DFT results

crystal & space group & system & method & mean atomic volume [Å3/atom] \\
\hline
CBiO$_3$ & R$\bar{3}$m, no. 166 & - & r2SCAN+D3(BJ) & 13.5 \\
Hf$_2$GaSb$_3$ & P$\bar{4}$m2, no. 115 & P = 3 GPa & WC & 21.1 \\
KNaCu$_2$Te$_2$ & P$\bar{3}$m1, no. 164 & - & PBEsol & 25.6 \\
LiMgRhH6 & F-43m & - & MACE-MPA-0 (machine-learned potential) & 7.9 \\
Hg$_2$ZnSe$_3$ & P3m1, no. 156 & P = 8 GPa & r²SCAN & 24.2 \\
Ba2HfO4 & Pbam & - & SevenNet-l3i5 (machine-learned potential) & 17.3 \\
In$_2$GaAs$_2$Sb & P$\bar{3}$m1, no. 164 & - & r2SCAN+SOC & 23.3 \\
LuSc3C2F4 & Cm & - & HSE06+D3(BJ) & 13.2 \\